DFT results

formula, symmetry, system, theory, mean outward relaxation of the nearest neighbours around the defect [angstrom], maximum host-atom displacement [angstrom]
TiTa3V8, P3m1, "point defect Vac_Ta[0] (next to 4 Ta and 12 V), cell size N_atoms = 36", r2SCAN meta-GGA, 0.049, 0.083